1. ScAsS in P3m1: a calculation of the electrons' pair interaction (RPA screening on LDA's bands) screened Coulomb repulsion μ 0.32
2. ScTe in #129: a calculation of the electrons' pair interaction (RPA screening on LDA's bands) screened Coulomb repulsion μ 0.29
3. CaNiBN in #129: a calculation of the electrons' pair interaction (RPA screening on LDA's bands) screened Coulomb repulsion μ 0.16